Calculated properties

formula & space group & system & experiment & functional & energy of formation [eV/atom] \\
\hline
Ra2BaMoO6 & C2/m & - & - & DFT (r2SCAN) & -2.7 \\
V(SO$_{4}$)(OH) & C2/c, No. 15 & - & - & DFT (PBE) & -1.6 \\
La2BiTeI & R3m & - & - & r²SCAN+rVV10 & -1.5 \\
CdAlGeN$_{3}$ & Cc, No. 9 & - & - & DFT (r2SCAN) & -0.6 \\
Mn$_{3}$Si & P6$_{3}$/mmc, No. 194 & - & Mn3Si (Fm-3m): formation enthalpy -137 kJ/mol (298 K) & DFT (r2SCAN) & -0.2 \\
Ag$_{5}$Cl$_{7}$ & P$\bar{1}$, No. 2 & no spin & - & hybrid DFT (HSE06) & -0.5 \\
eulytine (Bi$_{4}$Si$_{3}$O$_{12}$) & - & - & - & DFT (r2SCAN) & -2.2 \\
Pt2CuAl & Cmmm & - & - & DFT (r2SCAN) & -0.7 \\